DFT results

r²SCAN ΔSCF on r²SCAN+rVV10 geometries run on dried amorphous SiO2, with strained, exposed Si and 1.4 free OH per nm², Hf atom (in C3H9HfO3; bonded to 3 O, and to 3 O of the surface) of reacted Hf(OMe)4 (split into C3H9HfO3 (on O and Si) and CH3O (on Si)), coverage 0.69 per nm² (remark: its lab check passed, but had no case like this; one small patch, and a learned potential made the glass; the surface is metastable, as it has a lower form; its calibration, in a metal, may not carry over; other products may be lower; less sure for a transition metal in a compound) finished: Hf 4f7/2 XPS binding energy referred to the vacuum level of the surface before adsorption and calibrated to a single measured peak = 21.81 eV